DFT results

amorphous In-Ga-Zn oxide (In:Ga:Zn = 10:1:1), O atom (bonded to 2 In and 1 Ga; 1.72 Å from the defect) at interstitial H (charge -1; as a hydroxyl; nearest metals Ga at 2.4 Å, In at 2.6 Å, In at 2.7 Å, In at 2.7 Å and In at 3.2 Å)
functional: r2SCAN
remark: not checked against measurements; a learned potential made the glass; metals trap two of the electrons, and in HSE06 such forms are almost never as stable as charge +1; includes a lasting rearrangement of the glass; without the cell's charged background, about 0.2 eV higher per unit of positive charge; with the core hole its sign may differ
initial-state chemical shift of the O 1s binding energy from its mean in the defect-free film: 0.37 eV
O 1s binding energy shift without final-state effects, relative to the same atom in the absence of the defect: 0.32 eV

amorphous In-Zn oxide (In:Zn = 5:1), O atom (bonded to 3 In; to 4 In without the defect; 3.34 Å from the defect) at interstitial H (charge -1; as a hydroxyl; nearest metals Zn at 2.4 Å, In at 2.6 Å, In at 2.9 Å, In at 3.0 Å and In at 3.0 Å)
functional: LAK on r²SCAN geometries
remark: such values missed their lab check; a learned potential made the glass; the structure isn't a minimum in HSE06; it may ionize in a larger cell; metals trap two of the electrons, and in HSE06 such forms are almost never as stable as charge +1; includes a lasting rearrangement of the glass
electric quadrupole coupling constant C_Q of the O-17 nucleus: 2.38 MHz

polar orthorhombic HfO2 (Pca2_1, no. 29), vacancy–Sr defect pair (V_O–Sr_Hf), charge +1, spin 1/2, on the O site with 3 Hf at a mean 2.10 Å, about C1 symmetry, nucleus: O with 3 Hf at 2.10 to 2.19 Å and 1 O at 2.19 Å, 2.19 Å from the atom with the most spin
functional: HSE06
remark: this charge is never the stable one; the electron may be partly the host's own
p contribution to the site's PAW-sphere spin magnetisation: 0.382 electrons

Si, Zn–Te defect pair (Zn_Si–Te_Si), charge +1, spin 1/2, about Cs symmetry, nucleus: Si with 3 Si at 2.32 to 2.36 Å and 1 Zn at 2.39 Å, with the most spin, mean of 2 alike
functional: PBEsol on HSE06 geometries
remark: probably depends on the cell's size; the isotropic part lacks core polarization
Fermi-contact hyperfine coupling a for silicon-29: -26.8 MHz
anisotropic HF interaction constant b for ²⁹Si (defined by A∥ = a + 2b): -11.7 MHz

α-cristobalite SiO2(101) surface with 4.9 single silanol groups per nm², band of the Si-O stretch of OH bonded to Hf and Si (mixed with the torsion of OH bonded to Si; 2 modes per cell) at the reacting site before the step Hf-O-H* + HfCl4 → Hf-O-HfCl3* + HCl (earlier: HfCl4 binds at O-H and loses Cl as HCl, then H2O replaces the grafted group's Cl with OH, releasing HCl (three times)), 1.6 nm² per periodic cell
functional: PBEsol
remark: such values missed their lab check in r2SCAN+rVV10
intensity-weighted average harmonic wavenumber: 839 cm-1

a-GaZnO (Ga:Zn = 2:1), O atom (bonded to 2 Ga and 1 Zn at 1.83 to 1.91 Å), quenched sample no. 3, free of defects
functional: LAK on r²SCAN geometries
remark: such values missed their lab check; a learned potential made the glass
electric quadrupole coupling constant C_Q of the O-17 nucleus: 6.38 MHz

clean Ir(111) surface, Cl atom (bonded to Ir of the surface; one of 4 alike) of intact adsorbed SnCl4, adsorption density 0.98 nm⁻²
functional: RPBE ΔSCF on r²SCAN+rVV10 geometries
remark: its lab check passed, but had no case like this; partly dissociated, with a bond stretched by over 18%; at best metastable, as a reacted form is lower
Cl 2p3/2 BE (vs. EF, one-point calibration to experiment): 197.59 eV

hydroxylated (0001) surface of α-Al2O3 with a bridging OH density of 15.3 nm⁻², Si atom (in a molecule with no bond to the surface; bonded to O and 3 C) of intact adsorbed SiMe3(OEt), adsorption density 0.73 nm⁻²
functional: HSE06 ΔSCF on r²SCAN+rVV10 geometries
remark: not checked against measurements
core-level Si 2p3/2 binding-energy shift (relative to Si bonded to O and 3 C in gaseous SiMe3(OEt)): -0.53 eV

free-standing (100) slab of antipolar orthorhombic (Pbca) ZrO2 with 6 cation layers, hkl in the 10.1 × 5.3 × 5.1 Å cell setting, 4 H2O/27 Å² adsorbed on each face
functional: PBEsol on r²SCAN+rVV10 geometries
remark: the same calculation in r2SCAN+rVV10 missed its lab check; the bare film is only metastable
binding energy per adsorbed H2O relative to the pristine film (negative for favorable binding): -1.157 eV

amorphous InGaZnO4 of low density (5.53 g/cm³), O atom (neighbours Ga at 1.88 Å (which has 4 O), Ga at 1.98 Å (4 O), In at 2.04 Å (5 O)), defect-free, quenched sample 6, 1 eV broadening, energy scale calibrated to ZnO's measured peak
functional: r²SCAN with a full core hole
remark: such values missed their lab check; a learned potential made the glass
leading-edge position of the O K-edge XAS at σ_abs = 0.25 Mb: 531.70 eV
O K-edge absorption centroid position in the 528–548 eV window: 538.67 eV
E_peak (O K-edge XAS, peak 1 of 3): 534.4 eV
hν at the 2nd of 3 O K-edge absorption maxima: 538.1 eV
E_peak (O K-edge absorption, peak 3 of 3): 545.3 eV

SiC (P6_3mc, no. 186), boron interstitial at the 30-degree C-core basal-plane Shockley partial, 4H polytype, Burgers vector 1/3⟨1-100⟩, line along ⟨11-20⟩, glide plane (0001), core structure: glide set, with its core atoms paired along the line, one defect per 12.3 Å of line
functional: HSE06 on r²SCAN geometries
remark: the same calculation in r2SCAN missed its lab check in Si
binding energy to the dislocation (positive = attractive) at a Fermi level 0.46 eV above the VBM: 3.55 eV
binding energy to the dislocation (positive = attractive) at a Fermi level 2.39 eV above the VBM: 5.72 eV

Ru(0001), with a quarter layer of O in hcp hollows (2×2), band of the rock of CH3 bonded to N (mixed with the antisymmetric N-C stretch of CH3 bonded to N; the 3rd highest in wavenumber of 3 such; 2 modes per cell) at the reacting site after the step SiMe3(NMe2) → SiMe3* + NMe2*, 1.0 nm² cell
functional: rev-vdW-DF2
remark: such values missed their lab check in r2SCAN+rVV10; the product may have lower forms
intensity-weighted average harmonic wavenumber: 1021 cm-1

surface reaction Al(C2H5)Br2* → Al(C2H5)Br* + Br* on aluminum-terminated D023-ZrAl3(110)
functional: harmonic transition-state theory on rev-vdW-DF2
remark: this method missed its lab check on barriers
log10 of the rate constant of the forward reaction in s⁻¹ at 200 °C: 12.2
log10 of the rate constant of the forward reaction in s⁻¹ at 300 °C: 12.3
log10 of the rate constant of the forward reaction in s⁻¹ at 400 °C: 12.3
log₁₀(k_−1/s⁻¹), reverse step, per site with θ = 1 for each reacting adsorbate, T = 300 °C: 11.0
log10 of the reaction probability per gas-surface collision at 300 °C: 0.0

Rh (Fm-3m, no. 225), randomly distributed Pt_Rh substitutional defects, mean over directions with stationary atoms, 25.0 defects for every 100 sites of the host lattice
functional: PBEsol + Kubo-Greenwood
remark: spin-orbit coupling, which is left out, would probably raise it
electrical resistivity in the T → 0 limit: 3.9 μΩ cm
ratio of residual resistivity ρ0 to defect content: 0.16 μΩ cm per % of sites

the reaction Mo(C6H6)2* → Mo(C6H6)* + C6H6* on Mo(110) precovered with 4.6 O per nm², 1.75 nm² cell
functional: harmonic transition-state theory on rev-vdW-DF2
remark: this method missed its lab check on clean surfaces' barriers; the path may rise further; only an estimate, as no saddle converged; may be too fast, as any rise to the separated fragments isn't counted
log10 of the rate constant of the forward reaction in s⁻¹ at 200 °C: 4.4
log10 of the rate constant of the forward reaction in s⁻¹ at 300 °C: 5.7
log10 of the rate constant of the forward reaction in s⁻¹ at 400 °C: 6.7

a single W adatom on Ta(100)
functional: PBEsol
remark: the same calculation in r2SCAN+rVV10 missed its lab check on barriers
lowest hopping diffusion barrier: 1.585 eV
adatom–surface atom exchange barrier, Eex: 2.039 eV